Calculations on OsGe (space group P2_13) (-0.8% isotropic strain within the (111) plane) with DFT-PBE yield a strain energy per atom of 2.379 meV per atom and a mean in-plane normal stress in the tension-positive convention of -3.186 GPa. Calculations on ditantalum pentoxide (Ta2O5) (space group C2/m) (-1% isotropic strain within the (100) plane) with PET-OMat-S (machine-learned potential) yield a strain energy per atom of 1.328 meV per atom and a mean in-plane normal stress in the tension-positive convention of -1.210 GPa.